At the G0W0@r2SCAN level, cubic ordered Mg0.75Zn0.25S [P-43m] shows an onset energy of fast electron-initiated impact ionization (G0W0) of 9.23 eV, a one-shot GW band gap adopted for the impact-ionization rate calculation of 4.92 eV, a hole energy at the onset of rapid impact ionization from G₀W₀ of 11.3 eV and a G_0W_0 lifetime τ_e at E − E_CBM = 15 eV of 0.71 fs.